r2SCAN+rVV10 predicts that the (110) surface of TlInCl2 (space group Fm-3m, no. 225) has a surface formation energy of 0.28 J/m2.

r2SCAN+rVV10 gives the (110) surface of tapiolite FeTa2O6 a surface formation energy of 1.23 J/m2.

r²SCAN predicts that the (001) surface of Sc3WRe5 (space group Imma, no. 74) has a surface formation energy of 2.98 J/m2.

r²SCAN predicts that the (001) surface of NaSr4SiS4 (space group P-42m, no. 111) has a surface formation energy of 0.30 J/m2.

r²SCAN gives the (120) surface of InGaO3 (space group Pna21, no. 33) a surface formation energy of 1.32 J/m2.

r²SCAN gives the (031) surface of Ti3BO (space group Pmn21) a surface formation energy of 2.45 J/m2.

r²SCAN predicts that the (102) surface of CuAl3PN5 (space group P21, no. 4) has a surface formation energy of 1.98 J/m2.

r²SCAN predicts that the (10-12) surface of Ta4CN3 (space group P63/mmc, no. 194) has a surface formation energy of 2.96 J/m2.

r²SCAN predicts that the (110) surface of Mn4GeP (space group Pnma, no. 62) has a surface formation energy of 1.45 J/m2.

r²SCAN predicts that the (21-31) surface of Zr3Os3SiP2 (space group P-62m, no. 189) has a surface formation energy of 2.25 J/m2.

r²SCAN predicts that the (321) surface of ordered Hf0.25Ti0.75Ru (space group Im-3m, no. 229) has a surface formation energy of 2.85 J/m2.

r²SCAN gives the (10-11) surface of hexagonal NiTe (spin polarization neglected) a surface formation energy of 0.25 J/m2.

GGA-PBEsol gives the (131) surface of KCu5Si3 (space group Cmcm, no. 63) a surface formation energy of 1.08 J/m2.

r²SCAN gives the (21-31) surface of In2O3 (space group R-3) (remark: may be polar) a surface formation energy of 1.25 J/m2.

r²SCAN gives the (01-13) surface of SnGe2 (space group P-3m1) a surface formation energy of 0.86 J/m2.

r²SCAN gives the (010) surface of Li3Ti3Ta5Ir8Si8 (space group Pmm2, no. 25) (remark: may be polar) a surface formation energy of 2.11 J/m2.

r²SCAN predicts that the (10-1) surface of Zn7Ge(SH)12F4 (space group C2, no. 5) has a surface formation energy of 0.20 J/m2.

r²SCAN predicts that the (10-10) surface of WB3 (space group P63/mmc, no. 194) has a surface formation energy of 3.40 J/m2.

r2SCAN+rVV10 gives the (110) surface of CdZn3Sb2N6 (space group P21) (remark: may be polar) a surface formation energy of 1.53 J/m2.

r²SCAN gives the (041) surface of YGaSn2 (space group Cmcm, no. 63) a surface formation energy of 0.73 J/m2.

r²SCAN predicts that the (20-3) surface of LaNi3Ge3 (space group C2/m, no. 12) (spin polarization neglected) has a surface formation energy of 1.11 J/m2.

r²SCAN predicts that the (10-1) surface of Zn3Ga10GeAs14 (space group C2, no. 5) has a surface formation energy of 0.74 J/m2.

r²SCAN predicts that the (021) surface of LaGa6 (space group C2/m, no. 12) has a surface formation energy of 0.76 J/m2.

r²SCAN gives the (021) surface of norbergite-type Al3BO6 a surface formation energy of 2.03 J/m2.

r2SCAN+rVV10 predicts that the (111) surface of K4SiSe2S2 (space group P21212, no. 18) has a surface formation energy of 0.33 J/m2.

r²SCAN predicts that the (01-15) surface of Ta2WC3 (space group R-3m) has a surface formation energy of 2.61 J/m2.

r²SCAN gives the (100) surface of beta-Ag2MoO4 (alternative slab cut) (remark: may be polar) a surface formation energy of 0.84 J/m2.

r²SCAN predicts that the (011) surface of BaLaBiZnO6 (space group Pc, no. 7) (remark: may be polar) has a surface formation energy of 1.03 J/m2.

r²SCAN predicts that the (001) surface of NiFe2O4 (space group I-42d, no. 122) (remark: may be polar) has a surface formation energy of 1.56 J/m2.

r²SCAN gives the (10-1) surface of HfNb5C6 (space group C2/m, no. 12) a surface formation energy of 1.64 J/m2.

r2SCAN+rVV10 gives the (001) surface of CuGa3As2Te2 (space group P-4m2, no. 115) (remark: may be polar) a surface formation energy of 1.14 J/m2.

r²SCAN gives the (011) surface of MgPdTeO6 (space group Pnc2, no. 30) (remark: may be polar) a surface formation energy of 1.57 J/m2.